DFT results

Formula & Space group & Theory & Remark & Highest-frequency Γ mode without LO–TO splitting [cm^-1] \\
\hline
Ni4PdAuFe2 & P4/mmm & DFT-r2SCAN & without LO-TO splitting & 253 \\